[r²SCAN] ZrHf3CN3 (space group Pm-3m): mean Bader charge (Hf) = 2.06 e, mean Bader charge (Zr) = 2.00 e, mean Bader charge (C) = -2.23 e, mean Bader charge (N) = -1.98 e
[r²SCAN] MnSc2Si2 (space group P4/mbm): interband ε2 (3 eV) = 11, interband ε2 (5 eV) = 8.9